According to r²SCAN, Ag2HfF6 (space group P21/c) has a ΔHf of -2.74 eV atom⁻¹.

According to r²SCAN, Y2NiIr4P3 (space group P-4m2) has a ΔHf of -1.01 eV atom⁻¹.

According to r²SCAN, orthorhombic Rh1 Sb1 Y1 (space group Pnma, orthorhombic) has a ΔHf of -1.12 eV atom⁻¹.

According to r²SCAN, orthorhombic Mo1 Ru5 Ti6 (space group Immm, orthorhombic) has a ΔHf of -0.71 eV atom⁻¹.

At the r²SCAN level, orthorhombic Ga3 Hf1 Sc1 (space group Cmcm, orthorhombic) shows a ΔHf of -0.58 eV atom⁻¹.

According to r²SCAN, cubic Ga1 Rh2 Ti1 (space group Fm-3m, cubic) has a ΔHf of -0.92 eV atom⁻¹.

According to r²SCAN, La2Au3Ga (space group Imm2) has a ΔHf of -0.83 eV atom⁻¹.

At the r²SCAN level, monoclinic Ba8 Ga2 Sr1 (space group C2/m, monoclinic) shows a ΔHf of -0.15 eV atom⁻¹.

At the r2SCAN+rVV10 level, tetragonal ordered Rb1.5K0.5Te (space group P-4m2, tetragonal) shows a ΔHf of -1.19 eV atom⁻¹.

At the r²SCAN level, cubic La3 N4 Y1 (space group Pm-3m, cubic) shows a ΔHf of -1.56 eV atom⁻¹.

At the r²SCAN level, trigonal ordered Ba0.25Sr0.75Mg2 (space group P3m1, trigonal) shows a ΔHf of -0.10 eV atom⁻¹.

At the r²SCAN level, cubic Co1 Ru1 Ti1 Zn1 (space group F-43m, cubic) shows a ΔHf of -0.31 eV atom⁻¹.

According to r²SCAN, tetragonal Au1 Ni1 Pt1 (space group I4mm, tetragonal) has a ΔHf of 0.00 eV atom⁻¹.

At the r2SCAN+U level, monoclinic Bi1 La3 Mn8 O20 (space group Pm, monoclinic) shows a ΔHf of -2.43 eV atom⁻¹.

According to r²SCAN, Ca2LaIr (space group Pnma) has a ΔHf of -0.42 eV atom⁻¹.

At the r2SCAN+rVV10 level, Y2TeSeS (space group C2/m) shows a ΔHf of -2.00 eV atom⁻¹.

At the r2SCAN+rVV10 level, Ag4ICl8 (space group C2/m) shows a ΔHf of -0.52 eV atom⁻¹.

At the r2SCAN+rVV10 level, triclinic C18H13N3 (space group P-1, triclinic) shows a ΔHf of 0.05 eV atom⁻¹.

According to r²SCAN, hexagonal Fe1 Hf6 Si2 (space group P-62m, hexagonal) has a ΔHf of -0.46 eV atom⁻¹.

At the r2SCAN+U level, trigonal Mn1 O6 Os1 Pb1 (space group P-31c, trigonal) shows a ΔHf of -1.46 eV atom⁻¹.

According to r²SCAN, orthorhombic Ni3 Pt3 Rh2 (space group Immm, orthorhombic) has a ΔHf of -0.08 eV atom⁻¹.

According to r²SCAN, Cs2Tl2CdF6 (space group C2/m) has a ΔHf of -2.38 eV atom⁻¹.

At the r²SCAN level, orthorhombic Au3 In1 Sb1 (space group Cmcm, orthorhombic) shows a ΔHf of -0.09 eV atom⁻¹.

At the r2SCAN+U level, monoclinic Li4 Mn3 O16 P4 Sn1 (space group Pm, monoclinic) shows a ΔHf of -2.43 eV atom⁻¹.

According to r²SCAN, Y4N2Te2S (space group C2/m) has a ΔHf of -1.92 eV atom⁻¹.

At the r²SCAN level, rhombohedral Fe1 Ni3 (space group R-3m, rhombohedral) shows a ΔHf of -0.01 eV atom⁻¹.

According to r²SCAN, tetragonal Pd3 Ru1 Si4 Y2 (space group P-4m2, tetragonal) has a ΔHf of -0.97 eV atom⁻¹.

At the r2SCAN+rVV10 level, TlPuSe2 (space group P63/mmc) shows a ΔHf of -1.39 eV atom⁻¹.

According to r²SCAN, hexagonal Cu1 Ga1 Sc1 (space group P-6m2, hexagonal) has a ΔHf of -0.54 eV atom⁻¹.

At the r²SCAN level, tetragonal Au2 Gd5 Sb1 (space group I4/mcm, tetragonal) shows a ΔHf of -0.81 eV atom⁻¹.

According to r²SCAN, trigonal C2 Ga2 Mo1 Ta3 (space group P3m1, trigonal) has a ΔHf of -0.46 eV atom⁻¹.

At the r²SCAN level, tetragonal Cu1 La1 Pd1 Sb2 (space group P4/nmm, tetragonal) shows a ΔHf of -0.77 eV atom⁻¹.